Computed values

CaCdSi₂O₆ (C2/c, no. 15); DFT-PBEsol; electron effective mass m*: 0.42 m0
CdZnSn2O6 (R3), R3 order with 54% unlike pairs; DFT-PBEsol; electron effective mass m*: 0.17 m0
NaAsNCl (R3m, no. 160); DFT-r2SCAN; electron effective mass m*: 0.53 m0
cubic PbTiO3 (Pm-3m); revTPSS (remark: doubtful); electron effective mass m*: 0.66 m0